Compound & Symmetry & Method & Result \\
\hline
La2NiPdGe2 & P-6m2 & r²SCAN & volume-specific absorption cross-section σ_abs/V of a small sphere in H₂O (400–700 nm) 23 μm²/μm³; volume-specific absorption cross-section σ_abs/V of a small sphere in H₂O (700–1350 nm) 5.7 μm²/μm³ \\
Cs(HF)(H₂PO₄) & Pbca, orthorhombic & r²SCAN & electric field gradient V_zz at F 14.7 ×10²¹ V/m²; η of the EFG at F 0.03 \\